{"formula": "BaPd2Zn2", "sg": "Fddd", "xc": "DFT-r2SCAN", "C_abs/V of a small sphere in water (400–700 nm) [μm²/μm³]": 27, "C_abs/V of a small sphere in water (700–1350 nm) [μm²/μm³]": 5.9}
{"formula": "Au4Bi", "sg": "Imma, No. 74", "xc": "DFT-r2SCAN", "C_abs/V of a small sphere in water (400–700 nm) [μm²/μm³]": 14, "C_abs/V of a small sphere in water (700–1350 nm) [μm²/μm³]": 3.9}
{"formula": "MgAg6Sn2", "sg": "P42/mnm, No. 136", "xc": "DFT-r2SCAN", "C_abs/V of a small sphere in water (400–700 nm) [μm²/μm³]": 15, "C_abs/V of a small sphere in water (700–1350 nm) [μm²/μm³]": 3.4}
{"formula": "Ca2Au3Ga4Sn", "sg": "P-4m2", "xc": "DFT-r2SCAN", "C_abs/V of a small sphere in water (400–700 nm) [μm²/μm³]": 17, "C_abs/V of a small sphere in water (700–1350 nm) [μm²/μm³]": 6.3}
{"formula": "Ti3IrGa2", "sg": "C2/c, No. 15", "xc": "DFT-r2SCAN", "C_abs/V of a small sphere in water (400–700 nm) [μm²/μm³]": 12, "C_abs/V of a small sphere in water (700–1350 nm) [μm²/μm³]": 4.1}
{"formula": "Hf2NbPd", "sg": "P4/mmm", "xc": "DFT-r2SCAN", "C_abs/V of a small sphere in water (400–700 nm) [μm²/μm³]": 18, "C_abs/V of a small sphere in water (700–1350 nm) [μm²/μm³]": 4.5}
{"formula": "Pd2AuBi2", "sg": "P4/mbm, No. 127", "xc": "DFT-r2SCAN", "C_abs/V of a small sphere in water (400–700 nm) [μm²/μm³]": 13, "C_abs/V of a small sphere in water (700–1350 nm) [μm²/μm³]": 3.9}
{"formula": "Sr3Ge5", "sg": "P-62m, No. 189", "xc": "DFT-r2SCAN", "C_abs/V of a small sphere in water (400–700 nm) [μm²/μm³]": 12, "C_abs/V of a small sphere in water (700–1350 nm) [μm²/μm³]": 7.6}
{"formula": "TaNb4Pt", "sg": "P21/m", "xc": "DFT-r2SCAN", "C_abs/V of a small sphere in water (400–700 nm) [μm²/μm³]": 12, "C_abs/V of a small sphere in water (700–1350 nm) [μm²/μm³]": 3.0}
{"formula": "BaNiSi", "sg": "P213, No. 198", "xc": "DFT-r2SCAN", "C_abs/V of a small sphere in water (400–700 nm) [μm²/μm³]": 20, "C_abs/V of a small sphere in water (700–1350 nm) [μm²/μm³]": 5.2}
{"formula": "Y4MgGa3", "sg": "P4/mmm", "xc": "DFT-r2SCAN", "C_abs/V of a small sphere in water (400–700 nm) [μm²/μm³]": 13, "C_abs/V of a small sphere in water (700–1350 nm) [μm²/μm³]": 3.3}
{"formula": "Ca3Zn4Al2", "sg": "C2/m", "xc": "DFT-r2SCAN", "C_abs/V of a small sphere in water (400–700 nm) [μm²/μm³]": 25, "C_abs/V of a small sphere in water (700–1350 nm) [μm²/μm³]": 4.9}
{"formula": "DyOsB4", "sg": "Pbam, No. 55", "xc": "DFT-r2SCAN", "C_abs/V of a small sphere in water (400–700 nm) [μm²/μm³]": 10, "C_abs/V of a small sphere in water (700–1350 nm) [μm²/μm³]": 6.8}
{"formula": "Y3Ag4Al4", "sg": "Immm", "xc": "DFT-r2SCAN", "C_abs/V of a small sphere in water (400–700 nm) [μm²/μm³]": 24, "C_abs/V of a small sphere in water (700–1350 nm) [μm²/μm³]": 6.1}
{"formula": "Sc2PdGa", "sg": "P4/mmm", "xc": "DFT-r2SCAN", "C_abs/V of a small sphere in water (400–700 nm) [μm²/μm³]": 20, "C_abs/V of a small sphere in water (700–1350 nm) [μm²/μm³]": 5.6}
{"formula": "Sr2Pd5As4", "sg": "Fmmm, No. 69", "xc": "DFT-r2SCAN", "C_abs/V of a small sphere in water (400–700 nm) [μm²/μm³]": 22, "C_abs/V of a small sphere in water (700–1350 nm) [μm²/μm³]": 7.5}
{"formula": "PdCu2Zn8", "sg": "Imm2, No. 44", "xc": "DFT-r2SCAN", "C_abs/V of a small sphere in water (400–700 nm) [μm²/μm³]": 15, "C_abs/V of a small sphere in water (700–1350 nm) [μm²/μm³]": 2.9}
{"formula": "ScPtSi2", "sg": "Pnma, No. 62", "xc": "DFT-r2SCAN", "C_abs/V of a small sphere in water (400–700 nm) [μm²/μm³]": 14, "C_abs/V of a small sphere in water (700–1350 nm) [μm²/μm³]": 6.6}
{"formula": "RbMo3Te3", "sg": "P63/m", "xc": "r2SCAN+rVV10", "C_abs/V of a small sphere in water (400–700 nm) [μm²/μm³]": 6.8, "C_abs/V of a small sphere in water (700–1350 nm) [μm²/μm³]": 1.5}
{"formula": "ZrRuC", "sg": "P-62m, No. 189", "xc": "DFT-r2SCAN", "C_abs/V of a small sphere in water (400–700 nm) [μm²/μm³]": 8.4, "C_abs/V of a small sphere in water (700–1350 nm) [μm²/μm³]": 4.6}
{"formula": "Rh4PdBe5", "sg": "P4/mmm", "xc": "DFT-r2SCAN", "C_abs/V of a small sphere in water (400–700 nm) [μm²/μm³]": 23, "C_abs/V of a small sphere in water (700–1350 nm) [μm²/μm³]": 3.8}
{"formula": "NaNi(CO3)2", "sg": "R-3, No. 148", "xc": "r2SCAN+U", "C_abs/V of a small sphere in water (400–700 nm) [μm²/μm³]": 7.2, "C_abs/V of a small sphere in water (700–1350 nm) [μm²/μm³]": 10}
{"formula": "HfTaNb14", "sg": "Cmmm", "xc": "DFT-r2SCAN", "C_abs/V of a small sphere in water (400–700 nm) [μm²/μm³]": 14, "C_abs/V of a small sphere in water (700–1350 nm) [μm²/μm³]": 3.8}
{"formula": "ScHfPt4Ge2", "sg": "Amm2, No. 38", "xc": "DFT-r2SCAN", "C_abs/V of a small sphere in water (400–700 nm) [μm²/μm³]": 10, "C_abs/V of a small sphere in water (700–1350 nm) [μm²/μm³]": 5.1}